Calculated properties

When monoclinic InVO4 (C2/m, no. 12) is calculated with r2SCAN0, the theoretical smallest valence-to-conduction band gap at the same k-point is 5.943 eV.